Compound; System; Functional; Remark; Length of the shortest silicon–silicon bond [Å]; d_max(Si–Si) [Å]; d(Si–O_ads) [Å]
H-capped Si(110) with H bonded 1:1 to the top-layer Si atoms; "surface Si atom (bonded to 3 Si, and to O of the adsorbate; level with the adsorbate-free surface's top heavy atom) beside reacted acetic acid (turned into C2H5O2 (with H from the slab, on Si)), at a coverage of 0.80/nm²"; r2SCAN+rVV10; other products may be lower; 2.34; 2.35; 1.67